* LaGaAl3 (I4mm, No. 107), (100) surface, 10.6 Å thin film: DFT (LDA) work function Φ 3.91 eV
* BaHfAs2O8 (C2/m, No. 12): MACE-MPA-0 (machine-learned potential) Hill shear modulus 32.56 GPa, Young's modulus E in the Hill approximation 80.89 GPa, highest zone-center phonon frequency of the computed cell 904.4 cm^-1, Hill-averaged Poisson ratio 0.242, longitudinal acoustic velocity (polycrystalline average) 4.413 km/s, vt (polycrystal) 2.574 km/s
* TaNbVO6 (Cm, No. 8): DFT-PBEsol magnetic moment 0.33 μB/atom
* NbMoN (P4/nmm, No. 129): DFT-PBEsol density of states N(E) averaged over approximately EF ± 0.4 eV 0.324 states/eV per atom
* Sr2CaPd3Sb4 (C222, No. 21), substitutional In on the Pd site (In_Pd) (8-fold site), 1/9 substitution: rev-vdW-DF2 density of states N(E) averaged over approximately EF ± 0.4 eV 0.388 states/eV per atom
* La3CrAlS7 (P63, No. 173), neutral missing S atom (v_S) (site 2 of 3), 24-atom supercell: DFT-PBEsol total magnetic moment per cell 8 Bohr magnetons, maximum spin magnetic moment on a single atom 3.390 Bohr magnetons
* CaMg6ZnO8 (P4/mmm), neutral Mg vacancy (site 1 of 3), 32-atom cell: SCAN (remark: doubtful: the moment doesn't fit the electron count, so bands are partly filled on this k-mesh) total magnetic moment per cell 1.778 Bohr magnetons, maximum spin magnetic moment on a single atom 0.235 Bohr magnetons
* Hf3Ta4NbC8 (P2/m, No. 10), substitutional Sc on the Ta site (Sc_Ta) (site 1 of 3), 1/8 substitution: PET-OMAD-S (machine-learned potential) ΔE_sub -0.25 eV
* LaAgOSe (P4/nmm), (100) surface, 10.2 Å film: DFT (r2SCAN) electron affinity 2.59 eV
* Cu4Zn2Sn2TeS5Se2 (P1, No. 1), far configuration: HISS calculated largest energy gap near the Fermi level 1.630 eV, calculated HOMO-LUMO energy gap ΔEHL 1.630 eV
* Y3IrPd2Al3 (P-62m, No. 189), (10-10) surface, 18.1 Å thin film: DFT-PBEsol calculated band gap Eg 0.00 eV
* Ti4NbAl5 (Cm, No. 8), substitutional Pb on the Al site (Pb_Al) (next to 6 Al, 2 Nb and 4 Ti), 1/15 substitution: DFT-PBEsol density of states N(E) averaged over approximately EF ± 0.4 eV 0.753 states/eV per atom